Simulation summary

crystal; system; theory; remark; adsorption energy for molecular (undissociated) adsorption, negative if favorable [eV]
a-SiO2 (4.1 OH/nm²); "SiH2I2 adsorbed on a full inhibitor layer of (dimethylamino)trimethylsilane (bound by SiMe3(NMe2) + H* → SiC3H9* + C2H7N; 2.8 per nm²), less one molecule per cell,, 1.45 nm² periodic slab model"; optB88-vdW//r2SCAN+rVV10; "not checked against measurements; one patch of a glass that a learned potential made; the slab has a lower form"; -0.68
a-Al2O3 (7.2 OH/nm²); "WOCl4 adsorbed on a full inhibitor layer of (dimethylamino)trimethylsilane (bound by SiMe3(NMe2) + H* → SiC3H9* + C2H7N; 2.7 per nm²), less one molecule per cell,, 1.11 nm² periodic slab model"; r2SCAN+rVV10; "not checked against measurements; one patch of a glass that a learned potential made; the adsorbed precursor has a lower state, perhaps behind a barrier; the slab has a lower form"; -1.34
clean W(110); "tetrakis(dimethylamido)hafnium adsorbed on a full inhibitor layer of (dimethylamino)dimethyl(3,3,3-trifluoropropyl)silane (bound by SiMe2(C2H4CF3)(NMe2) → SiC6H13NF3* + CH3*; 1.3 per nm²), 1.48 nm² periodic slab model"; r2SCAN+rVV10; "not checked against measurements; the inhibitors move aside, over an unknown barrier"; -1.13
amorphous HfO2 with 6.7 OH per nm²; "(cyclopentadienyl)trimethoxohafnium adsorbed on a full inhibitor layer of (dimethylamino)trimethylsilane (bound by SiMe3(NMe2) + H* → SiC3H9* + C2H7N; 2.5 per nm²), less one molecule per cell,, 1.19 nm² cell"; ωB97M-V//r2SCAN+rVV10; "not checked against measurements; one patch of a glass that a learned potential made"; -1.77
clean Cu(111); "(2,4-dimethylpentadienyl)(ethylcyclopentadienyl)ruthenium adsorbed on a full inhibitor layer of aniline (bound by aniline → C6H6N* + ½ H2; 5.4 per nm²), 1.48 nm² periodic slab model"; rev-vdW-DF2//r2SCAN+rVV10; not checked against measurements; -0.46
bare Ru(0001); "triisobutylaluminium adsorbed on a full inhibitor layer of (dimethylamino)trimethylsilane (bound by SiMe3(NMe2) → SiC5H14N* + ½ H2; 1.9 per nm²), 1.57 nm² cell"; optB88-vdW//r2SCAN+rVV10; "not checked against measurements; the inhibitors move aside, over an unknown barrier"; -1.30
TiN (100), bare; "MoO2Cl2 adsorbed on a full inhibitor layer of butanethiol (bound by BuSH → C4H9S* + ½ H2; 5.6 per nm²), 1.78 nm² periodic slab model"; r2SCAN+rVV10; "not checked against measurements; the reference layer relaxed to a lower form"; -0.38
bare NiAl(110); butanethiol adsorbed, 0.92 nm² cell; rev-vdW-DF2//r2SCAN+rVV10; not checked against measurements; -0.83
bare NiSi(010) surface, indexed in Pnma with b as the shortest axis; "bis(ethylcyclopentadienyl)ruthenium adsorbed on a full inhibitor layer of aniline (bound by aniline → C6H6N* + H*; 2.7 per nm²), 1.13 nm² periodic slab model"; rev-vdW-DF2//r2SCAN+rVV10; "not checked against measurements; the slab has a lower form"; -0.90